Computed values

Ti_{Hf} in ferroelectric orthorhombic HfO₂ (charge -1, spin 1/2, about C1 symmetry, nucleus: Hf with 7 O at 2.05 to 2.29 Å, 3.37 Å from the atom with the most spin) was studied in DD-PBE0 on HSE06 geometries (remark: the electron may be partly the host's own), where its net spin on the atom (in its Voronoi cell) equals 0.002 electrons.
The Au_{Si}-S_{Si} associate in diamond cubic Si in Fd3̄m, No. 227 (charge 0, spin 1/2, about Cs symmetry, nucleus: Si with 4 Si at 2.36 to 2.37 Å, 5.91 Å from the atom with the most spin, mean of 2 alike) was studied in PBEsol on HSE06 geometries, where its net spin on the atom (in its Voronoi cell) equals 0.033 electrons.
Within HSE06, the Fe_{Ga}-Ge_{Ga} associate in wurtzite GaN (charge +1, spin 5/2, about Cs symmetry, nucleus: Ga with 4 N at 1.94 to 1.95 Å, 3.18 Å from the atom with the most spin, mean of 2 alike) is found to have a net spin on the atom (in its Voronoi cell) of 0.009 electrons, a net s spin on the atom (in its PAW sphere) of 0.002 electrons, a net p spin on the atom (in its PAW sphere) of 0.004 electrons and a net d spin on the atom (in its PAW sphere) of 0.004 electrons.
Ta on Sn's site next to Zn on Sn's site in rutile SnO2 in P42/mnm (charge 0, spin 1/2, about Cs symmetry, nucleus: Sn with 6 O at 2.03 to 2.09 Å, 4.82 Å from the atom with the most spin, mean of 2 alike) was studied in PBEsol on HSE06 geometries, where its net spin on the atom (in its Voronoi cell) equals -0.001 electrons.
Within PBEsol on HSE06 geometries, C on Si's site next to P on Si's site in 4H-SiC in P63mc (4H polytype, charge 0, spin 1/2, on the quasi-cubic site of Si and the quasi-cubic site of Si, about C1 symmetry, nucleus: P with 4 C at 1.71 to 1.84 Å, part of the defect, 3.53 Å from the atom with the most spin) (remark: this charge is never the stable one) is found to have a net spin on the atom (in its Voronoi cell) of 0.006 electrons.
Within HSE06, the Ti_{Hf}-Y_{Zr} associate in ordered Hf₀.₅Zr₀.₅O₂ in Pc, No. 7 (polar orthorhombic phase, Hf and Zr in alternate (001) planes, charge 0, spin 1/2, about C1 symmetry, nucleus: Ti with 7 O at 1.93 to 2.29 Å, part of the defect, 2.03 Å from the atom with the most spin) (remark: a lower, rearranged state exists) is found to have a net spin on the atom (in its Voronoi cell) of -0.047 electrons, a net s spin on the atom (in its PAW sphere) of -0.002 electrons, a net p spin on the atom (in its PAW sphere) of -0.003 electrons and a net d spin on the atom (in its PAW sphere) of -0.046 electrons.
Within PBEsol on HSE06 geometries, the Cl_{O}-F_{O} associate in monoclinic ZrO₂ in P2₁/c, No. 14 (charge -1, spin 1/2, on the O site with 3 Zr at a mean 2.09 Å and the O site with 3 Zr at a mean 2.09 Å, about C1 symmetry, nucleus: Zr with 6 O at 2.09 to 2.37 Å and 1 Cl at 2.49 Å, with the most spin) (remark: this charge is never the stable one) is found to have a net spin on the atom (in its Voronoi cell) of 0.233 electrons.
Within DD-PBE0 on HSE06 geometries, Zn on La's site in hexagonal La2O3 in P-3m1 (charge -2, spin 1/2, about Cs symmetry, nucleus: La with 7 O at 2.34 to 2.76 Å, 6.16 Å from the atom with the most spin) (remark: this charge is never the stable one) is found to have a net spin on the atom (in its Voronoi cell) of 0.003 electrons.